Simulation summary

F ligand detachment on Al-terminated Al3Ta(110) (Al(N(CH3)2)F → Al(N(CH3)2) + F, all species adsorbed) | rev-vdW-DF2 (remark: this method puts whole depositions too far uphill) | reaction energy for separately adsorbed reactants and products 0.79 eV